*Si$_{3}$H$_{8}$ + *F → *SiH$_{3}$SiH$_{2}$SiH$_{2}$ + *HF on the mixed Si/Ti-terminated Ti$_{5}$Si$_{3}$(0001) surface
functional: harmonic transition-state theory on rev-vdW-DF2
remark: this method missed its lab check on barriers; the program warned about an electronic state; a much lower path may exist; only an estimate, as no saddle converged
log₁₀(k$_{1}$/s⁻¹), forward step, per site with θ = 1 for each adsorbed reactant, T = 200 °C: -11.1
log₁₀(k$_{1}$/s⁻¹), forward step, per site with θ = 1 for each adsorbed reactant, T = 300 °C: -6.9
log₁₀(k$_{1}$/s⁻¹), forward step, per site with θ = 1 for each adsorbed reactant, T = 400 °C: -3.9

bare α-quartz SiO2(0001), closed by siloxane bridges, etch step (*O)2SiF2 + H2O(g) → (*O)SiF2(OH) + *OH (H2O breaking the Si-O back bond; once the site has reacted with 2 HF), 1.44 nm^2 surface supercell
functional: RPBE//r2SCAN+rVV10
remark: r2SCAN+rVV10 missed its lab check on barriers
activation barrier relative to the adsorbed state: 1.28 eV
energy of the transition state relative to the isolated reactants: 1.30 eV
activation barrier in the reverse direction: 1.12 eV

the reaction Si3H8* → SiH3SiH2SiH2* + H* on Si-terminated tetragonal WSi2(112) precovered with 9.6 Si per nm², 1.24 nm² cell
functional: rev-vdW-DF2
remark: this method missed its lab check on clean surfaces' barriers
forward activation barrier from the adsorbed reactant: 0.39 eV
E$_{TS}$ relative to the gas-phase reactant: -0.40 eV
change in transition-state energy from the clean surface, with both energies relative to the gas: -0.12 eV

nitrogen vacancy with an added fluorine atom near the interface of Al$_{2}$SiO$_{5}$ deposited on GaN(0001), distance from interface 1 1.5 Å, within GaN, (0001) Ga-face in contact with Al$_{2}$SiO$_{5}$
functional: HSE06 hybrid DFT
remark: one site in one model; a metastable level; its depth differs with its charge; this method missed its lab check
thermodynamic charge transition level ε(+1/0) referenced to the GaN valence band maximum: 1.81 eV

Hg-doped InP (F-43m, 3.1×10²⁰ cm⁻³, 1.56% of In sites substituted), ordered doping with neutral centers, lattice parameters constrained to undoped r2SCAN+rVV10 values, excluding spin-orbit coupling
functional: LAK on r2SCAN geometries
remark: not checked against measurements
E$_{V}$ − E$_{F}$ (undoped host with the same number of holes in jellium): 0.105 eV

amorphous Ga-Zn oxide (Ga:Zn = 2:1), O atom (bonded to 1 Ga and 2 Zn; 2.77 Å from the defect) at an O vacancy with one H 3.5 Å away (charge -1; as H on metal; the missing O was bonded to 2 Ga and 1 Zn; the metals nearest to the vacant site are Ga at 1.3 Å, Ga at 1.8 Å, Zn at 2.1 Å, Ga at 3.2 Å and Ga at 3.5 Å)
functional: HSE06 on r2SCAN geometries
remark: such values missed their lab check; a learned potential made the glass; metals trap two of the electrons
C_Q (e²qQ/h) of ¹⁷O: 6.95 MHz

3C-silicon carbide, Si-site Sc, lowest-energy configuration for each charge state
functional: HSE06 hybrid DFT
remark: not checked against measurements
lowest principal value of the force dipole tensor at defect charge q = 0 (positive when it dilates the crystal): 13.3 eV
middle principal value of the elastic dipole tensor P$_{ij}$ at q = 0 (positive = expands the crystal): 13.9 eV
highest principal component of the elastic dipole tensor, P$_{max}$ (charge state 0, positive for expansion of the host): 13.9 eV

amorphous indium gallium oxide with an atomic In:Ga ratio of 2:1, O atom (neighbours Ga at 1.88 Å (which has 4 O), In at 2.13 Å (5 O), In at 2.23 Å (5 O), In at 2.53 Å (6 O); 1.82 Å from the defect) at an O vacancy (charge +2; the missing O was bonded to 1 In and 2 Ga; nearest metals Ga at 2.1 Å, Ga at 2.2 Å, In at 2.3 Å, Ga at 3.2 Å and In at 3.5 Å)
functional: r2SCAN meta-GGA
remark: such values missed their lab check; a learned potential made the glass
C_Q (e²qQ/h) of ¹⁷O: -3.57 MHz
quadrupolar asymmetry parameter η$_{Q}$: 0.81

V_O–2H complex near the Al$_{2}$O$_{3}$/Ge(001) interface, 0.4 Å inside the amorphous Al$_{2}$O$_{3}$ layer from interface 1, the top (001) Ge face
functional: r2SCAN meta-GGA
remark: one site in one model; one charge is only metastable; the same calculation in HSE06 missed its lab check
trap energy E$_{T}$ − E$_{V}$ for the -1/-2 transition, referenced to the Ge valence band: 0.56 eV

thermal ALD of ScSi on Sc/Si-terminated ScSi(010) (axes c < a < b) from Sc(MeCp)3, then SiCl4, then H2, doses: 10 Pa for 2 s then 100 Pa for 10 s then 100 Pa for 10 s, with 5 s purges
functional: a mean-field microkinetic model on RPBE//rev-vdW-DF2 (worse than guessing on published processes)
remark: this model missed its lab check; the model has no silicide that is richer in Si; growth from the precursor alone may be false; the precursor already loosens a ligand as it lands; the model has no sink for the precursor's carbon, so any that stays limits growth; some by-products' volatility is assumed; saturation is unsure, as dense layers rebuild the surface; no growth of ScSi, with solid ScCl3 favoured; that may be false, as this functional puts deposition too far uphill
net number of Sc atoms deposited per unit area per cycle at 100 °C: 0.00 atoms/nm²

monoclinic hafnium oxide, Hf-site vanadium, charge +2, spin 1/2, about C1 symmetry, nucleus: Hf with 7 O at 2.01 to 2.29 Å, 2.14 Å from the atom with the most spin
functional: r2SCAN on HSE06 geometries
remark: a lower, rearranged state exists
Voronoi spin population of the atom: -0.011 electrons

Si-site Zn near the a-SiO$_{2}$/a-InGaZnO$_{4}$ interface, interface 2, depth 2.1 Å into a-SiO$_{2}$, 4 oxygen neighbors
functional: HSE06 hybrid DFT
remark: one site in one model; one charge is only metastable; includes a wider rearrangement of the stack; involves a charge at which the stack's own anions bond to each other; not converged with the cell's size; this method missed its lab check
Fermi level above the amorphous InGaZnO$_{4}$ VBM at which charge states +1 and 0 have equal formation energy: -0.81 eV
CTL (+1/0) depth below the a-InGaZnO$_{4}$ CBM: 3.43 eV
Fermi level above the amorphous SiO$_{2}$ VBM at which charge states +1 and 0 have equal formation energy: 0.21 eV
CTL (+1/0) depth below the a-SiO$_{2}$ CBM: 7.26 eV

hydroxyl-terminated α-Al$_{2}$O$_{3}$(0001) (15.3 μ-OH/nm²), band of the bend of CH bonded to two C (mixed with the C-C stretch of CH bonded to two C; the highest in wavenumber of 9 such; one mode per cell) at the reacting site after the step O-H* + SiPh(OMe)3 → O-SiPh(OMe)2* + MeOH, supercell cross-section 1.4 nm²
functional: rev-vdW-DF2
remark: not checked against measurements; the product may have lower forms
IR intensity per cell with the field normal to the surface: 0.3 km/mol

NiSi(010) (clean surface, Pnma indexing, b = shortest axis), surface Ni atom (bonded to 5 Si, and to F of the adsorbate; 0.3 Å above the adsorbate-free surface's top heavy atom) beside intact adsorbed TaF5, adsorbed at an areal density of 0.89/nm²
functional: r2SCAN on r2SCAN+rVV10 geometries
remark: the thin slab distorts; the surface is metastable, as it has a lower form; partly dissociated, with a bond stretched by over 18%; at best metastable, as a reacted form is lower
ground-state q$_{Bader}$(Ni): -0.27 e
atoms-in-molecules (AIM) charge on Ni with the core vacancy present and its charge counted: 0.11 e

zircon-type ZrSiO$_{4}$, Si-site B
functional: r2SCAN with HSE06 band edges + a polaron self-interaction correction
remark: a charge may not be stable; this method missed its lab check on levels
zero-phonon line (ZPL) for electron capture at q = 0: 5.00 eV
reorganization energy for electron capture by the q = 0 defect: 1.23 eV
mean phonon energy E$_{ph}$ for capture of an electron by the 0 charge state: 75 meV
Huang–Rhys factor (lower bound) for electron capture in the 0 charge state: 16.4
classical electron capture barrier for charge state 0: 2.90 eV
FWHM at 300 K of the luminescence from electron capture by a centre of charge 0: 0.75 eV

amorphous Si4O5N2, reaction Si-O + HBr → Si-Br + H-O of one molecule with one Si-O bond, at one 1.62 Å bond picked for a low transition state, with the attacked Si bonded to 2 O and 2 N, and the leaving O to 2 Si at an angle of 132° to the bond
functional: rev-vdW-DF2 on r2SCAN+rVV10 geometries
remark: the same calculation in r2SCAN+rVV10 missed its lab check on reaction energies; a learned potential made the glass; the attacked bond doesn't fully break
reaction energy relative to the gas-phase molecule and the pristine glass (negative = exothermic): 0.12 eV

diamond (111) capped by a monolayer of H, one on each top C, Si atom (in C3H9Si; bonded to 3 C, and to C of the surface) of the adsorbed product of the step C-H* + SiMe3(NMe2) → C-SiMe3* + HNMe2, adsorbed at an areal density of 1.14/nm²
functional: r2SCAN+rVV10
remark: the product may have lower forms
length of the Si–C bond: 1.90 Å
bond length between adsorbate Si and surface C: 2.06 Å
height above the topmost non-hydrogen atom of the adsorbate-free surface: 2.2 Å

(Ga2Al)≡N• dangling bond near the Si$_{3}$N$_{4}$/polar Al$_{0.25}$Ga$_{0.75}$N interfaces, 0.8 Å into the Al0.25Ga0.75N from interface 2, the N face, (000-1), of Al0.25Ga0.75N against Si3N4, total charge 0, reaction: N-H + H′2 → N-H′ + HH′
functional: r2SCAN meta-GGA
remark: one path at one site in one model; more than one step, with one saddle converged; not checked against measurements
energy of the activated complex (ref. charge-neutral passivated site alone and free H$_{2}$): 1.92 eV

gas-phase ligand-exchange reaction WOF$_{4}$ + SiH$_{2}$Cl$_{2}$ → WH(O)F$_{3}$ + SiHCl$_{2}$F
functional: transition-state theory with Eckart tunneling on r2SCAN-D4//ωB97X-D3(BJ) (ωB97X-V for some structures)
remark: not checked against measurements
log10 k$_{HPL}$ at 100 °C (k in cm³/molecule/s): -25.2
log10 k$_{HPL}$ at 200 °C (k in cm³/molecule/s): -23.0
log10 k$_{HPL}$ at 300 °C (k in cm³/molecule/s): -21.6
log10 k$_{HPL}$ at 400 °C (k in cm³/molecule/s): -20.5

amorphous In-Zn oxide (In:Zn = 1:2), Zn atom (bonded to 4 O; 3.56 Å from the defect) at an O vacancy (charge +2; the missing O was bonded to 1 In and 3 Zn; nearest metals Zn at 1.9 Å, Zn at 2.3 Å, In at 2.3 Å, Zn at 2.6 Å and Zn at 2.9 Å)
functional: r2SCAN meta-GGA
remark: not checked against measurements; a learned potential made the glass; without the cell's charged background, about 0.2 eV higher per unit of positive charge; with the core hole its sign may differ
initial-state ΔBE(Zn 1s) vs. the Zn mean in the defect-free film: -0.01 eV
initial-state ΔBE(Zn 1s) vs. the same atom without the defect: 0.19 eV

a regular Si atom (as a self-trapping site) near the interface of HfO2/SiO2 on Si(001) (model 2), 2.3 Å into the amorphous SiO2 from interface 3, the second interface of SiO2 with HfO2, at a site bonded to 4 O, Fermi level at the VBM of Si
functional: r2SCAN meta-GGA
remark: one site in one model; not checked against measurements
formation energy for charge 0 with the neutral as-built site as zero: 0.00 eV

amorphous In-Ga-Zn-O (In:Ga:Zn = 1:2:1), O atom (bonded to 1 In, 2 Ga and 1 Zn; 2.67 Å from the defect) at an O vacancy holding one H (charge -1; as H on metal; the missing O was bonded to 1 In and 2 Ga; nearest metals Ga at 1.7 Å, Ga at 2.1 Å, Ga at 2.5 Å, In at 3.2 Å and In at 3.4 Å)
functional: r2SCAN meta-GGA
remark: such values missed their lab check; a learned potential made the glass; metals trap two of the electrons, and in HSE06 such forms are almost never as stable as charge +1; includes a lasting rearrangement of the glass
C_Q (e²qQ/h) of ¹⁷O: 1.75 MHz
quadrupolar asymmetry parameter η$_{Q}$: 0.80

Na atom occupying an Ir site in amorphous Ir$_{45}$Ta$_{55}$, averaged over the different sites
functional: RPBE on r2SCAN geometries
remark: not checked against measurements; a learned potential made the glass; only 2 sites gave a value
formation energy of the substitutional atom, bulk Na and Ir references: 3.44 eV

Zn-Ti co-doped wurtzite GaN with 16.7% Zn and 16.7% Ti on the cation sites, (0001) epitaxial film, -2% biaxial strain, alloy modeled by one Ga$_{32}$Zn$_{8}$Ti$_{8}$N$_{48}$ SQS, polarization reversal of 48 formula units along the lowest path found without constraints
functional: r2SCAN meta-GGA
remark: not checked against measurements
polarisation switching barrier: 102.1 meV per formula unit